Computed values

1. intermetallic VRh$_{3}$ (space group No. 221), +0.75% uniaxial strain along [111]: r²SCAN (remark: without LO-TO splitting) highest Γ-point phonon frequency 236 cm-1
2. intermetallic Ti$_{7}$Cr (space group No. 65): GGA-PBEsol (remark: without LO-TO splitting) highest Γ-point phonon frequency 267 cm-1
3. magnesium copper gallium selenide MgCuGaSe$_{3}$ (space group No. 8): r²SCAN (remark: without LO-TO splitting) highest Γ-point phonon frequency 301 cm-1
4. beryllium mercury magnesium telluride BeHg$_{2}$MgTe$_{4}$ (space group No. 82): MACE-MPA-0 (machine-learned potential) (remark: without LO-TO splitting) highest Γ-point phonon frequency 434 cm-1
5. Lu3AgGa2 (space group P4/mmm): HSE (remark: without LO-TO splitting) highest Γ-point phonon frequency 151 cm-1
6. MgScHf (space group P3m1): GGA-PBEsol (remark: without LO-TO splitting) highest Γ-point phonon frequency 232 cm-1
7. intermetallic Ta$_{5}$Pd (space group No. 65): r²SCAN (remark: without LO-TO splitting) highest Γ-point phonon frequency 182 cm-1
8. Ba2ScAuO4 (space group P4/mmm), on the lattice of Ba2ScAgO4: GGA-PBEsol (remark: without LO-TO splitting) highest Γ-point phonon frequency 670 cm-1